{"compound": "YRh2Si", "space_group": "Cmcm", "method": "r²SCAN", "hyperbolic bandwidth [eV]": 0.00, "avg. Im ε_inter for λ from 800 to 2500 nm": 32}
{"compound": "Mo2IrB2", "space_group": "Immm", "method": "r²SCAN", "ωp [eV]": 4.77, "rms Fermi velocity ⟨v_F²⟩^(1/2) [×10⁵ m/s]": 4.71, "ρλ [×10⁻¹⁶ Ω m²]": 10.8, "minimum plasma energy ħω_p [eV]": 4.06, "maximum Drude plasma frequency [eV]": 5.79, "resistivity–mean free path product along the best axis [×10⁻¹⁶ Ω m²]": 7.46}
{"compound": "LiBiNiF6", "space_group": "P42nm", "method": "HSE06", "theoretical Eg [eV]": 5.78}
{"compound": "C12H10ClNO2Ru", "space_group": "P-1", "method": "r2SCAN+rVV10", "stiffness coefficient c24 [GPa]": -4.5, "stiffness coefficient c25 [GPa]": -1.1, "stiffness coefficient c26 [GPa]": 5.3, "stiffness coefficient c34 [GPa]": 0.0, "stiffness coefficient c35 [GPa]": 4.6, "stiffness coefficient c36 [GPa]": -0.8}
{"compound": "Y2ZnGa3", "space_group": "Fmmm", "method": "r²SCAN", "ε2 at 0.5 eV excluding the intraband (Drude) term": 43, "ε2 at 0.75 eV excluding the intraband (Drude) term": 18, "ε2 at 1 eV excluding the intraband (Drude) term": 14, "ε2 at 1.25 eV excluding the intraband (Drude) term": 13, "ε2 at 1.5 eV excluding the intraband (Drude) term": 19, "ε2 at 2 eV excluding the intraband (Drude) term": 13}
{"compound": "BaCr2O7", "space_group": "C2/c", "method": "r2SCAN shifted to the HSE06 gap", "refractive index (589 nm, 37° from c)": 2.09, "n (E ∥ b, λ = 589 nm)": 2.11, "refractive index at 589 nm for light polarized at 40° to a": 2.12}
{"compound": "SrPdP", "space_group": "I41md", "method": "r²SCAN", "ε2 at 0.5 eV excluding the intraband (Drude) term": 28, "ε2 at 0.75 eV excluding the intraband (Drude) term": 7.5, "ε2 at 1 eV excluding the intraband (Drude) term": 7.8, "ε2 at 1.25 eV excluding the intraband (Drude) term": 9.1, "ε2 at 1.5 eV excluding the intraband (Drude) term": 8.1, "ε2 at 2 eV excluding the intraband (Drude) term": 15}
{"compound": "La3AuSnS7", "space_group": "P63", "method": "r2SCAN shifted to the HSE06 gap", "direct absorption onset at α = 1 μm⁻¹ [eV]": 3.12, "theoretical blueshift of the absorption onset from the bandgap [eV]": 0.33, "direct absorption onset at α = 10 μm⁻¹ [eV]": 3.41, "direct absorption coefficient at 589 nm [per μm]": 0.00, "limiting efficiency of a 0.5-micrometre-thick solar cell based on the direct absorption spectrum [%]": 3.2}
{"compound": "cubic Rb3Bi", "method": "r2SCAN+rVV10 shifted to the HSE06 gap", "long-wavelength limit of the optical refractive index n∞": 2.77, "electronic contribution to the dielectric constant": 7.69, "index of refraction at 589 nm": 3.52, "direct absorption onset at α = 1 μm⁻¹ [eV]": 0.82, "theoretical blueshift of the absorption onset from the bandgap [eV]": 0.18, "direct absorption onset at α = 10 μm⁻¹ [eV]": 1.87}
{"compound": "MgCr2O2(PO4)2", "space_group": "Fddd", "method": "r2SCAN+U", "ωp [eV]": 1.90, "rms Fermi velocity ⟨v_F²⟩^(1/2) [×10⁵ m/s]": 4.13, "ρλ [×10⁻¹⁶ Ω m²]": 60.1, "minimum plasma energy ħω_p [eV]": 1.08, "maximum Drude plasma frequency [eV]": 2.61, "resistivity–mean free path product along the best axis [×10⁻¹⁶ Ω m²]": 35.3}
{"compound": "Ca5Al2", "space_group": "Ibam", "method": "r²SCAN", "mean net atomic charge of Ca from Bader analysis [e]": 1.20, "mean net atomic charge of Al from Bader analysis [e]": -3.01}
{"compound": "Be2V2O7", "space_group": "C2/c", "method": "r²SCAN", "average volume per atom [Å^3/atom]": 11.5}
{"compound": "CsAl3S5", "space_group": "P21/c", "method": "r2SCAN+rVV10", "mean atoms-in-molecules (AIM) basin volume for Cs [Å^3]": 38.2, "mean atoms-in-molecules (AIM) basin volume for Al [Å^3]": 5.2, "mean atoms-in-molecules (AIM) basin volume for S [Å^3]": 35.7}
{"compound": "AlBr3", "space_group": "P21/c", "method": "r2SCAN+rVV10", "n-type DOS effective mass [mₑ]": 0.41, "effective DOS Nc (T = 300 K) [cm⁻³]": 6.5e+18, "spacing of the two lowest CBs [eV]": 0.44, "effective mass (holes) [mₑ]": 3.9, "mh* (DOS) [mₑ]": 6.2, "effective density of states in the valence band at 300 K [cm⁻³]": 3.9e+20}
{"compound": "Pt12InSb3", "space_group": "Fmm2", "method": "r²SCAN", "number of 5s electrons per antimony atom in filled states": 1.7, "normalized first moment of the occupied Sb 5s projected density of states about EF [eV]": -10.35, "number of 5p electrons per antimony atom in filled states": 3.0, "normalized first moment of the occupied Sb 5p projected density of states about EF [eV]": -5.74}
{"compound": "ordered Cs0.5Na0.5GeBr3", "space_group": "C2/c", "method": "r2SCAN+rVV10", "number of 5p electrons per cesium atom in filled states": 6.0, "occupied Cs 5p band centre relative to the VBM [eV]": -7.38, "number of 4s electrons per germanium atom in filled states": 1.8, "occupied Ge 4s band centre relative to the VBM [eV]": -5.98, "number of 4p electrons per germanium atom in filled states": 1.9, "number of 4p electrons per bromine atom in filled states": 5.4}